Computed values

formula	space group	case	functional	remark	result
HCHO adspecies on the Si-terminated (011) surface of PtSi (cell axes b < a < c)	-	-	optB88-vdW//rev-vdW-DF2	the same calculation in rev-vdW-DF2 missed its lab check	energy of adsorption (negative = exothermic) -2.01 eV; energy of formation from CH4(g), H2O(g) and H2(g) 0.25 eV
amorphous oxide with a metal composition of In:Ga:Zn = 4:1:1	-	O vacancy (charge +1)	DFT (r2SCAN)	not checked against measurements; a learned potential made the glass; such forms are almost never the stable ones; most sites may ionize in a larger cell	rms width of the whole ESR spectrum from In, Ga and H hyperfine splittings (mean of 11 sites) 249.6 mT; SD of the complete ESR hyperfine pattern from In, Ga and H (minimum of 11 sites) 69.5 mT; standard deviation σ of the entire electron paramagnetic resonance spectrum due to indium, gallium and hydrogen hyperfine splittings, largest of 11 sites 637.1 mT; site-to-site scatter (1σ, 11 sites) in the standard deviation of the entire EPR pattern arising from In, Ga and H hyperfine interactions 156.3 mT
diamond cubic silicon	-	antimony–chlorine defect pair (Sb_{Si}–Cl_{i}), total magnetic moment 1 μB for q = +1 and 0 μB for q = 0, metastable configuration at q = +1	HISS	it has rearranged away from the named sites; one charge is never the lowest (negative U); the pair isn't bound at some charges; one vibration describes it poorly; such barriers missed their lab check, and real ones can be far lower	Marcus barrier height for hole trapping at the defect with charge 0 0.30 eV
bare Ru(0001) surface	-	Cl atom (bonded to 3 Ru of the surface) of reacted SiCl4 (split into Cl3Si (on Ru) and Cl (on Ru)), surface coverage 0.99 nm⁻²	r²SCAN ΔSCF on r²SCAN+rVV10 geometries	its lab check passed, but had no case like this; other products may be lower	Cl 2p3/2 binding energy (referenced to the Fermi level, calibrated to one measured line) 198.80 eV
N on O's site in amorphous In-Ga oxide (In:Ga = 2:1)	-	at an O site originally bonded to Ga at 1.85 Å, In at 2.17 Å, In at 2.18 Å, Ga at 2.23 Å	HSE06 (relaxed in HSE06)	a learned potential made the glass; not checked against measurements, and a related check on crystals missed; the RPA puts such levels lower in energy; one site in one model	(1+/1-) level's depth below the conduction band minimum 0.65 eV
zinc-blende Si0.5Ge0.5	-	carbon in an interstitial position, ordered compound, not a random alloy, M_tot(q = +1) = 1 μB, M_tot(q = 0) = 0 μB	HISS + one-dimensional multiphonon theory with HSE06 coupling	other routes probably dominate; such values missed their lab check badly, and real capture can be far faster	direct nonradiative multiphonon electron capture cross section at T = 300 K, initial charge state +1 8.4e-24 cm²
substrate-free alpha-Al2O3 film (R-3c corundum) with (10-10) orientation and 8 layers of cations	-	indexing cell: 4.8 × 4.8 × 13.0 Å, adsorbates: none	one-shot HSE06 on r²SCAN+rVV10 orbitals and geometries	not checked against measurements	surface energy γ (mean of both faces) 2.21 J/m2; energy relative to the bulk α (corundum, R-3c) phase 531.5 meV per cation
monoclinic (P21/c) HfO2 with Y on 3.12% of the cation sites and Ta on 3.12% of the cation sites	-	stress-free, one quasi-random Hf30YTaO64 cell	DFT (LDA)	-	orientationally averaged static dielectric constant, clamped cell 17.7; smallest principal value of ε_r^S (static) 14.4; intermediate principal static dielectric constant at constant strain 18.4; largest principal static ε_r at constant strain 20.4
Si2Cl6 on hydroxylated monoclinic ZrO2(-111) with 4.5 bridging OH per nm²	-	molecularly adsorbed at 0.75 per nm²	rev-vdW-DF2//r²SCAN+rVV10	not checked against measurements; partly dissociated, with a bond stretched by over 18%; a bond of the surface opens	adsorption energy, defined as E(adsorbate/surface) − E(surface) − E(free adsorbate) -2.12 eV
Rh interstitial in a-Ti47N33O20	-	seeded in the largest open-volume sites and relaxed, site-averaged	DFT (r2SCAN)	not checked against measurements; a learned potential made the glass; the glass settled further at some sites	heat of solution relative to bulk Rh 1.01 eV
α-quartz SiO2	P3221	Zr on Si's site next to a vacancy of Si, charge -1, spin 1/2, about C1 symmetry, nucleus: O with 1 O at 1.32 Å and 1 Si at 1.71 Å, 1.32 Å from the atom with the most spin	r²SCAN on HSE06 geometries	in a test radical the isotropic part was over 25% off the all-electron value	isotropic ¹⁷O hyperfine constant A_iso -42.5 MHz; A_dip(¹⁷O) (A∥ = A_iso + 2A_dip) -55.8 MHz
Ni(CO)4 on the Al/Ni-terminated (110) surface of NiAl at an initial CO coverage of 6.4 nm⁻²	-	cell cross-section 0.94 nm^2	optB88-vdW//rev-vdW-DF2	the same calculation in rev-vdW-DF2 missed its lab check on clean surfaces	energy of adsorption (negative = exothermic) -0.50 eV
NH2/NH-terminated β-Si3N4(0001) (6.0 NH2/nm², 6.0 NH/nm²)	-	etch step (*N)2(*NH)Si(CH3) + HF(g) → (*N)2SiF(CH3)···*NH2 (HF adding across the Si-N back bond (to *NH)), supercell cross-section 1.50 nm²	r²SCAN+rVV10	this method missed its lab check on barriers; a higher saddle may lie on the way	activation barrier relative to the adsorbed reactants 1.39 eV; E_TS (relative to separated reactants) 0.61 eV; E_a,rev 0.17 eV
protolytic elimination of HCl from SiHCl3 + HCOOH to form SiHCl2OCHO in the gas phase	-	-	transition-state theory with Eckart tunneling on ωB97M-V//ωB97X-D3(BJ)	this method missed its lab check on rates	log10 of the reaction efficiency k/k_coll at 100 °C in the high-pressure limit -14.8; log10 of the reaction efficiency k/k_coll at 200 °C in the high-pressure limit -12.8; log10 of the reaction efficiency k/k_coll at 300 °C in the high-pressure limit -11.6; log10 of the reaction efficiency k/k_coll at 400 °C in the high-pressure limit -10.6
reaction MoBr4* + SiCl3* → MoBr3* + SiBrCl3* on Mo/Si-terminated tetragonal MoSi2(110)	-	-	harmonic transition-state theory on optB88-vdW//rev-vdW-DF2	the same calculation in rev-vdW-DF2 missed its lab check on barriers; close to its periodic image, so may depend on the cell's size; a much lower path may exist	log10(k_f/s⁻¹) at 200 °C, per site at unit coverages -1.5; log10(k_f/s⁻¹) at 300 °C, per site at unit coverages 1.0; log10(k_f/s⁻¹) at 400 °C, per site at unit coverages 2.7; log10(k_rev/s⁻¹) at 300 °C, per site at unit coverages 7.0
amorphous In-Ga-O with In:Ga = 1:2	-	O atom (bonded to 2 In and 1 Ga at 1.88 to 2.13 Å), no defects, quench #2	r²SCAN with semicore states	such values missed their lab check; a learned potential made the glass	oxygen-17 quadrupolar coupling C_Q 4.89 MHz
gaseous HCOCl	-	name: formyl chloride	PBE0-D3(BJ)//ωB97X-D3(BJ)	-	vertical ionization potential 11.51 eV; adiabatic ionisation potential (AIP) 11.25 eV
amorphous InGaZnO4	-	H atom (neighbours Ga at 1.59 Å (which has 3 O), Ga at 2.07 Å (4 O); nearest O at 2.56 and 2.56 Å) at interstitial H (charge -1; as H on metal; nearest metals Ga at 1.6 Å, Ga at 2.1 Å, Zn at 3.3 Å, In at 3.3 Å and Ga at 3.3 Å)	LAK on r²SCAN geometries	such values missed their lab check, which had only other elements; a learned potential made the glass; usually not the lowest form at this charge	²H C_Q 0.065 MHz; asymmetry η_Q of the quadrupole coupling tensor 0.28
amorphous Ta2O5 with 4.7 OH per nm²	-	reaction O-H* + HfCp(NMe2)3 → O-Hf(C5H5)(NMe2)2* + HNMe2 (HfCp(NMe2)3 = (cyclopentadienyl)tris(dimethylamido)hafnium), 1.27 nm² cell, gas at 10 Pa	transition-state theory on r²SCAN+rVV10	this method missed its lab check on sticking probabilities; an upper limit; no saddle was found; one patch of a glass that a learned potential made; the slab has a lower form	log10 of the reaction probability per surface collision at 250 °C 0.0
atomic H adsorbed on Si-terminated C54-TiSi2(111) precovered with 4.4 CH3CH(CH3)O per nm²	-	cell cross-section 1.36 nm^2	r²SCAN+rVV10//rev-vdW-DF2	the same calculation in rev-vdW-DF2 missed its lab check on clean surfaces; the surface itself rearranges; the layer has a lower arrangement that the search missed; the search may have missed a lower arrangement of the layer	formation energy E_f with respect to gaseous H2 -0.48 eV; change in E_ads with respect to the pristine surface (positive = less strongly bound) -0.17 eV
hexagonal lanthana	-	hafnium-for-lanthanum substitution, lowest-energy configuration for each charge state	hybrid DFT (HSE06)	not checked against measurements	ΔV_rel (q = -1, E_F = E_V) -0.3 Å^3; ΔV_rel (q = -1, E_F = E_C) -1.1 Å^3; ∂E^f/∂ε_biax, (001) plane, tensile ε > 0, q = -1, E_F = VBM -9 meV/%; rate of change of the formation energy with uniaxial-stress tensile strain along [100], q = -1, Fermi energy at the valence band edge, lowest value over orientations -63 meV/%; maximum strain derivative of the defect formation energy over orientations, uniaxial tension along [100], charge state -1, Fermi level at the VBM 30 meV/%
reaction FeO2(g) + e⁻ → FeO⁻(g) + O(g)	-	-	r²SCAN-D4//ωB97X-D3(BJ)	not checked against measurements; a ground state's spin is unsure	reaction threshold energy from thermochemistry at 0 K 3.22 eV
gas-phase reaction WO2Cl2 + NH3 → WO2Cl(NH2) + HCl	-	-	ωB97M-V//PBE0-D3(BJ)	not checked against measurements	reaction enthalpy change, ΔH_rxn (298 K) 27.2 kJ mol⁻¹; reaction Gibbs energy, Δ_rG, at T = 298 K and p = 1 bar 27 kJ mol⁻¹; reaction Gibbs energy, Δ_rG, at T = 500 K and p = 1 bar 27 kJ mol⁻¹; reaction Gibbs energy, Δ_rG, at T = 700 K and p = 1 bar 25 kJ mol⁻¹
a (001) superlattice of rock-salt MgO and BeO	-	2 and 1 cation planes in turn, stress-free	r²SCAN+rVV10	not checked against measurements; the rock-salt cell is probably only metastable; functionals give different forms of the rock-salt cell	energy ΔE relative to a phase-separated mixture of 0.667 MgO (B1) and 0.333 BeO (B4) 392.6 meV per formula unit